Simulation summary

## P63/mmc NbSe2(0001) on P63mc CdS(10-10)
r2SCAN+rVV10 results
d_min (film–substrate): 2.87 Å
interfacial dipole energy: -0.0298 eV